Simulation summary

[r2SCAN] PtNi₂Ge₄ (R3̄m, rhombohedral), under biaxial strain of +2.4% in the (0001) plane, other dimensions fixed: average nearest-neighbor distance = 2.487 angstrom, shortest center-to-vertex distance in the Pt coordination polyhedron = 2.573 angstrom, maximum first-shell bond length around platinum = 2.623 angstrom
[r2SCAN] BeHgZn2Se4 (R3m), +3% uniaxial strain along [0001], other dimensions held: average nearest-neighbor distance = 2.431 angstrom, shortest center-to-vertex distance in the Be coordination polyhedron = 2.252 angstrom, maximum first-shell bond length around beryllium = 2.402 angstrom
[r2SCAN] ordered Sn₀.₅Si₀.₅O₂ (Cc, monoclinic), +3% shear deformation between [001] and [010]: average nearest-neighbor distance = 1.670 angstrom, shortest center-to-vertex distance in the O coordination polyhedron = 1.603 angstrom, maximum first-shell bond length around oxygen = 1.642 angstrom
[r2SCAN] In₃AuAl₂Sb₆ (Pmm2, orthorhombic), lattice parameters set to In₃GaAl₂Sb₆ values: average nearest-neighbor distance = 2.715 angstrom, average Au-site bond length (4 nearest neighbors) = 2.676 angstrom